Within DFT (r2SCAN), an In atom (neighbours O at 2.06, 2.07, 2.13, 2.24 and 2.26 Å; nearest metal Zn at 3.00 Å; 4.82 Å from the defect) at an O vacancy (charge +1; the missing O was bonded to 2 In and 2 Zn; nearest metals In at 2.0 Å, Zn at 2.0 Å, In at 2.5 Å, Zn at 2.7 Å and Zn at 3.1 Å) in amorphous In-Ga-Zn-O (In:Ga:Zn = 5:1:6) (remark: not checked against measurements; a learned potential made the glass; it may ionize in a larger cell; this method's Ga and In couplings were 30 to 70% too small in two measured radicals; the isotropic part lacks core polarization; this form is never the stable one in HSE06) is found to have an isotropic part of the ¹¹⁵In hyperfine tensor of 184 MHz, a principal ¹¹⁵In hyperfine coupling constant of least magnitude of 181 MHz, a ¹¹⁵In A-tensor principal value (middle by absolute value) of 182 MHz and a ¹¹⁵In hyperfine interaction along the principal axis of strongest coupling of 188 MHz.
Within HSE06 on r²SCAN geometries, an In atom (neighbours O at 2.10, 2.15, 2.16, 2.24, 2.25 and 2.61 Å; nearest metal Zn at 3.07 Å; 4.89 Å from the defect) at an O vacancy (charge +1; the missing O was bonded to 1 In and 2 Zn; nearest metals In at 1.4 Å, Zn at 2.5 Å, Zn at 2.8 Å, In at 3.0 Å and Zn at 3.2 Å) in amorphous In-Ga-Zn-O (In:Ga:Zn = 2:1:3) (remark: not checked against measurements; a learned potential made the glass; this method's Ga and In couplings were 30 to 70% too small in two measured radicals; the isotropic part lacks core polarization; this form is never the stable one in HSE06) is found to have an isotropic part of the ¹¹⁵In hyperfine tensor of 44.1 MHz, a principal ¹¹⁵In hyperfine coupling constant of least magnitude of 43.3 MHz, a ¹¹⁵In A-tensor principal value (middle by absolute value) of 43.4 MHz and a ¹¹⁵In hyperfine interaction along the principal axis of strongest coupling of 45.8 MHz.
An In atom (neighbours O at 2.01, 2.05 and 2.08 Å; nearest metal In at 3.11 Å; 1.6 Å from the defect) at an O vacancy (charge +1; the missing O was bonded to 3 In and 1 Zn; nearest metals In at 1.6 Å, In at 2.0 Å, In at 2.8 Å, Zn at 2.8 Å and Zn at 3.3 Å) in InGaZnO$_4$ (amorphous, low density, 5.24 g/cm³) was studied in DFT (r2SCAN) (remark: not checked against measurements; a learned potential made the glass; this method's Ga and In couplings were 30 to 70% too small in two measured radicals; the isotropic part lacks core polarization; this form is never the stable one in HSE06), where its isotropic part of the ¹¹⁵In hyperfine tensor equals 1357 MHz, its principal ¹¹⁵In hyperfine coupling constant of least magnitude equals 1277 MHz, its ¹¹⁵In A-tensor principal value (middle by absolute value) equals 1285 MHz and its ¹¹⁵In hyperfine interaction along the principal axis of strongest coupling equals 1509 MHz.
Within DFT (r2SCAN), an In atom (neighbours O at 2.16, 2.18, 2.19, 2.21, 2.29 and 2.36 Å; nearest metal In at 3.32 Å; 5.32 Å from the defect) at an O vacancy (charge +1; the missing O was bonded to 1 In and 2 Zn; nearest metals In at 2.0 Å, Zn at 2.1 Å, Zn at 2.2 Å, In at 3.3 Å and Ga at 3.5 Å) in amorphous In-Ga-Zn-O (In:Ga:Zn = 3:1:2) (remark: not checked against measurements; a learned potential made the glass; this method's Ga and In couplings were 30 to 70% too small in two measured radicals; the isotropic part lacks core polarization; this form is never the stable one in HSE06) is found to have an isotropic part of the ¹¹⁵In hyperfine tensor of 48.6 MHz, a principal ¹¹⁵In hyperfine coupling constant of least magnitude of 47.8 MHz, a ¹¹⁵In A-tensor principal value (middle by absolute value) of 48.1 MHz and a ¹¹⁵In hyperfine interaction along the principal axis of strongest coupling of 50.0 MHz.
An In atom (neighbours O at 2.11, 2.12, 2.15, 2.20 and 2.58 Å; nearest metal Ga at 2.93 Å; 2.09 Å from the defect) at an O vacancy holding one H (charge 0; as H on metal; the missing O was bonded to 1 In and 2 Ga; nearest metals Ga at 1.9 Å, In at 2.1 Å, Ga at 2.1 Å, Ga at 3.1 Å and Ga at 3.6 Å) in amorphous In-Ga oxide (In:Ga = 1:5) was studied in DFT (r2SCAN) (remark: not checked against measurements; a learned potential made the glass; this method's Ga and In couplings were 30 to 70% too small in two measured radicals; the isotropic part lacks core polarization; this form is never the stable one in HSE06), where its isotropic part of the ¹¹⁵In hyperfine tensor equals 1642 MHz, its principal ¹¹⁵In hyperfine coupling constant of least magnitude equals 1590 MHz, its ¹¹⁵In A-tensor principal value (middle by absolute value) equals 1597 MHz and its ¹¹⁵In hyperfine interaction along the principal axis of strongest coupling equals 1737 MHz.
An In atom (neighbours O at 2.08, 2.14, 2.17, 2.17 and 2.23 Å; nearest metal Ga at 3.14 Å; 4.77 Å from the defect) at an O vacancy holding one H (charge 0; as H on metal; the missing O was bonded to 2 Ga; nearest metals Ga at 1.6 Å, Ga at 1.9 Å, Ga at 2.6 Å, In at 3.2 Å and Ga at 3.5 Å) in amorphous In-Ga oxide (In:Ga = 1:2) was studied in DFT (r2SCAN) (remark: not checked against measurements; a learned potential made the glass; it may ionize in a larger cell; this method's Ga and In couplings were 30 to 70% too small in two measured radicals; the isotropic part lacks core polarization; this form is never the stable one in HSE06), where its isotropic part of the ¹¹⁵In hyperfine tensor equals 96.8 MHz, its principal ¹¹⁵In hyperfine coupling constant of least magnitude equals 95.2 MHz, its ¹¹⁵In A-tensor principal value (middle by absolute value) equals 95.5 MHz and its ¹¹⁵In hyperfine interaction along the principal axis of strongest coupling equals 99.6 MHz.
Within LAK on r²SCAN geometries, an In atom (neighbours O at 2.11, 2.18, 2.18, 2.22, 2.23 and 2.26 Å; nearest metal Ga at 3.06 Å; 4.13 Å from the defect) at interstitial H (charge 0; as H on metal; nearest metals Zn at 1.7 Å, Zn at 1.9 Å, Zn at 2.7 Å, In at 2.8 Å and Zn at 2.8 Å) in amorphous In-Ga-Zn-O (In:Ga:Zn = 1:3:2) (remark: a learned potential made the glass; the isotropic part lacks core polarization; this form is never the stable one in HSE06) is found to have an isotropic part of the ¹¹⁵In hyperfine tensor of -20.0 MHz, a principal ¹¹⁵In hyperfine coupling constant of least magnitude of -18.7 MHz, a ¹¹⁵In A-tensor principal value (middle by absolute value) of -20.5 MHz and a ¹¹⁵In hyperfine interaction along the principal axis of strongest coupling of -20.7 MHz.
Within LAK on r²SCAN geometries, an In atom (neighbours O at 2.10, 2.12, 2.15, 2.18 and 2.22 Å; nearest metal In at 3.20 Å; 3.93 Å from the defect) at an O vacancy (charge +1; the missing O was bonded to 3 In; nearest metals In at 2.1 Å, In at 2.5 Å, In at 2.6 Å, In at 3.1 Å and In at 3.3 Å) in amorphous indium-zinc oxide (5:1 In:Zn) (remark: not checked against measurements; a learned potential made the glass; it may ionize in a larger cell; the isotropic part lacks core polarization; this form is never the stable one in HSE06) is found to have an isotropic part of the ¹¹⁵In hyperfine tensor of 109 MHz, a principal ¹¹⁵In hyperfine coupling constant of least magnitude of 108 MHz, a ¹¹⁵In A-tensor principal value (middle by absolute value) of 109 MHz and a ¹¹⁵In hyperfine interaction along the principal axis of strongest coupling of 111 MHz.
An In atom (neighbours O at 2.04, 2.16 and 2.16 Å; nearest metal Ga at 2.88 Å; 1.89 Å from the defect) with the most spin in its sphere at an O vacancy (charge +1; the missing O was bonded to 1 In, 1 Ga and 1 Zn; nearest metals In at 1.9 Å, Zn at 2.0 Å, Ga at 2.6 Å, Ga at 3.7 Å and Ga at 3.9 Å) in amorphous In-Ga-Zn-O (In:Ga:Zn = 1:2:1) was studied in HSE06 on r²SCAN geometries (remark: not checked against measurements; a learned potential made the glass; this method's Ga and In couplings were 30 to 70% too small in two measured radicals; the isotropic part lacks core polarization; this form is never the stable one in HSE06), where its isotropic part of the ¹¹⁵In hyperfine tensor equals 5929 MHz, its principal ¹¹⁵In hyperfine coupling constant of least magnitude equals 5815 MHz, its ¹¹⁵In A-tensor principal value (middle by absolute value) equals 5817 MHz and its ¹¹⁵In hyperfine interaction along the principal axis of strongest coupling equals 6155 MHz.
An In atom (neighbours O at 2.05, 2.12, 2.16, 2.19 and 2.23 Å; H at 2.02 Å; nearest metal Zn at 3.01 Å; 2.02 Å from the defect) at interstitial H (charge 0; as H on metal; nearest metals Zn at 1.8 Å, Zn at 1.9 Å, In at 2.0 Å, Zn at 2.4 Å and Ga at 3.2 Å) in amorphous In-Ga-Zn-O (In:Ga:Zn = 2:1:1) was studied in LAK on r²SCAN geometries (remark: a learned potential made the glass; the isotropic part lacks core polarization; this form is never the stable one in HSE06), where its isotropic part of the ¹¹⁵In hyperfine tensor equals -111 MHz, its principal ¹¹⁵In hyperfine coupling constant of least magnitude equals -81.0 MHz, its ¹¹⁵In A-tensor principal value (middle by absolute value) equals -125 MHz and its ¹¹⁵In hyperfine interaction along the principal axis of strongest coupling equals -128 MHz.
An In atom (neighbours O at 2.04, 2.09, 2.13, 2.16 and 2.21 Å; nearest metal Ga at 2.99 Å; 4.52 Å from the defect) at an O vacancy (charge +1; the missing O was bonded to 4 Zn; nearest metals Zn at 1.8 Å, Zn at 2.1 Å, Zn at 2.7 Å, Zn at 2.8 Å and Ga at 3.5 Å) in amorphous In-Ga-Zn-O (In:Ga:Zn = 1:3:6) was studied in LAK on r²SCAN geometries (remark: not checked against measurements; a learned potential made the glass; the isotropic part lacks core polarization; this form is never the stable one in HSE06), where its isotropic part of the ¹¹⁵In hyperfine tensor equals 100 MHz, its principal ¹¹⁵In hyperfine coupling constant of least magnitude equals 96.0 MHz, its ¹¹⁵In A-tensor principal value (middle by absolute value) equals 96.0 MHz and its ¹¹⁵In hyperfine interaction along the principal axis of strongest coupling equals 107 MHz.
An In atom (neighbours O at 2.09, 2.09, 2.10, 2.19 and 2.51 Å; nearest metal Zn at 3.16 Å; 4.92 Å from the defect) at an O vacancy (charge +1; the missing O was bonded to 2 In and 2 Zn; nearest metals In at 2.0 Å, Zn at 2.1 Å, In at 2.5 Å, Zn at 2.6 Å and Zn at 3.4 Å) in amorphous indium-zinc oxide (1:5 In:Zn) was studied in DFT (r2SCAN) (remark: not checked against measurements; a learned potential made the glass; it may ionize in a larger cell; this method's Ga and In couplings were 30 to 70% too small in two measured radicals; the isotropic part lacks core polarization; this form is never the stable one in HSE06), where its isotropic part of the ¹¹⁵In hyperfine tensor equals 91.5 MHz, its principal ¹¹⁵In hyperfine coupling constant of least magnitude equals 90.6 MHz, its ¹¹⁵In A-tensor principal value (middle by absolute value) equals 90.7 MHz and its ¹¹⁵In hyperfine interaction along the principal axis of strongest coupling equals 93.4 MHz.